Simulation summary

Q: What does DFT-PBEsol give for Ti2NbCN2 [P-3m1] (-4.5% biaxial strain in the (0001) plane, other dimensions held) (remark: doubtful: the k-mesh, or the interpolation on it, may be too coarse)?
A: The D(E) averaged from about 0.2 eV below to about 0.2 eV above EF is 0.335 states/eV per atom.

Task: estimate the DFT-PBE result for Ti3Mo3Si4 [Amm2] (fixed Ti3Mo3Ga4 cell).
Answer: D(E) averaged from about 0.2 eV below to about 0.2 eV above EF 0.782 states/eV per atom

Q: What does DFT-PBEsol give for a two-dimensional crystal of FeI2 (uniaxial ε = -1% along the shortest lattice translation)?
A: The D(E) averaged from about 0.2 eV below to about 0.2 eV above EF is 1.125 states/eV per atom, the spin polarization near EF is -96.65 %, the maximum local spin moment is 3.355 μB, the total energy per atom referenced to zero strain is 0.513 meV atom⁻¹ and the in-plane uniaxial stress (+ tensile, − compressive) is -0.380 N/m.

Task: estimate the WC result for Ag3CuAu2Sn2 [Amm2].
Answer: D(E) averaged from about 0.2 eV below to about 0.2 eV above EF 0.267 states/eV per atom

Q: What does rSCAN give for AuSn2 [Fm-3m] (on the lattice of AuGa2)?
A: The D(E) averaged from about 0.2 eV below to about 0.2 eV above EF is 0.417 states/eV per atom.

Q: What does DFT-PBE give for B2 AlNi?
A: The D(E) averaged from about 0.2 eV below to about 0.2 eV above EF is 0.421 states/eV per atom and the avg. Fermi velocity vF is 7.318 10⁵ m/s.

Task: estimate the DFT (r2SCAN) result for Mg3Na2P2S [P4/mmm] (-2.4% biaxial strain in the (001) plane).
Answer: D(E) averaged from about 0.2 eV below to about 0.2 eV above EF 0.159 states/eV per atom, total energy per atom referenced to zero strain 9.609 meV atom⁻¹ and mean in-plane stress (negative in compression) -3.425 GPa

Task: estimate the DFT-PBEsol result for ordered NbW0.5Mo0.5 [Pmm2] (+1% equibiaxial strain in (001)).
Answer: D(E) averaged from about 0.2 eV below to about 0.2 eV above EF 0.621 states/eV per atom

Task: estimate the DFT-PBE result for W2Nb3 [Fmmm].
Answer: D(E) averaged from about 0.2 eV below to about 0.2 eV above EF 0.763 states/eV per atom

Q: What does DFT-PBEsol give for ScGaTe2H2 [Pmm2]?
A: The D(E) averaged from about 0.2 eV below to about 0.2 eV above EF is 0.208 states/eV per atom.

Q: What does LAK give for RuNiCu3 [I4mm] (-1.6% equibiaxial strain in (110))?
A: The D(E) averaged from about 0.2 eV below to about 0.2 eV above EF is 0.921 states/eV per atom.

Q: What does DFT (r2SCAN) give for In3Bi [Fm-3m]?
A: The D(E) averaged from about 0.2 eV below to about 0.2 eV above EF is 0.522 states/eV per atom.

Q: What does DFT-PBE give for ordered Ta0.5Nb0.5C [Pmm2]?
A: The D(E) averaged from about 0.2 eV below to about 0.2 eV above EF is 0.839 states/eV per atom and the avg. Fermi velocity vF is 3.411 10⁵ m/s.

Task: estimate the DFT-PBEsol result for MnRhNiSn [F-43m] (pressure: 5 GPa).
Answer: D(E) averaged from about 0.2 eV below to about 0.2 eV above EF 0.723 states/eV per atom, avg. Fermi velocity vF 4.081 10⁵ m/s, spin polarization near EF -31.50 % and maximum local spin moment 3.540 μB

Task: estimate the DFT (r2SCAN) result for TaRu2Al [P4/mmm] (+1.5% shear strain between [100] and [001]).
Answer: D(E) averaged from about 0.2 eV below to about 0.2 eV above EF 0.205 states/eV per atom, avg. Fermi velocity vF 4.993 10⁵ m/s, total energy per atom referenced to zero strain 1.235 meV atom⁻¹ and shearing stress 1.798 GPa

Q: What does DFT-PBE give for ZrSc3N4 [Pm-3m]?
A: The D(E) averaged from about 0.2 eV below to about 0.2 eV above EF is 0.144 states/eV per atom.

Q: What does DFT-PBE give for VWS4 [P-6m2]?
A: The D(E) averaged from about 0.2 eV below to about 0.2 eV above EF is 0.263 states/eV per atom, the spin polarization near EF is -43.72 % and the maximum local spin moment is 0.936 μB.

Task: estimate the DFT-PBE result for Y2Mn2N3Cl3 [P-6m2].
Answer: D(E) averaged from about 0.2 eV below to about 0.2 eV above EF 0.189 states/eV per atom and maximum local spin moment 3.695 μB

Task: estimate the r²SCAN+rVV10 result for KScPb2O6 [Amm2] (remark: doubtful).
Answer: D(E) averaged from about 0.2 eV below to about 0.2 eV above EF 0.037 states/eV per atom

Q: What does rev-vdW-DF2 give for WNbSe3Te [P3m1] (+1% biaxial strain in the (0001) plane)?
A: The D(E) averaged from about 0.2 eV below to about 0.2 eV above EF is 0.514 states/eV per atom, the total energy per atom referenced to zero strain is 2.278 meV atom⁻¹ and the mean in-plane stress (negative in compression) is 1.771 GPa.

Task: estimate the WC result for NiSi2 [Fm-3m] (-1% equibiaxial strain in (111)).
Answer: D(E) averaged from about 0.2 eV below to about 0.2 eV above EF 0.303 states/eV per atom and avg. Fermi velocity vF 6.568 10⁵ m/s

Q: What does DFT-PBEsol give for Hf2Ni [I4/mcm]?
A: The D(E) averaged from about 0.2 eV below to about 0.2 eV above EF is 1.000 states/eV per atom.

Q: What does DFT-PBE give for a two-dimensional crystal of Nb3WS4Se4?
A: The D(E) averaged from about 0.2 eV below to about 0.2 eV above EF is 0.598 states/eV per atom.

Task: estimate the DFT-PBE result for Hf2NbC2N [P3m1].
Answer: D(E) averaged from about 0.2 eV below to about 0.2 eV above EF 0.268 states/eV per atom, free-carrier plasma energy averaged over all directions 4.578 eV, Drude plasma frequency for light polarized in the basal plane 4.972 eV, bare c-axis plasma frequency ωp,c 3.663 eV, directionally averaged resistivity–mean free path product 14.89 10⁻¹⁶ Ω m² and basal-plane ρλ 12.86 10⁻¹⁶ Ω m²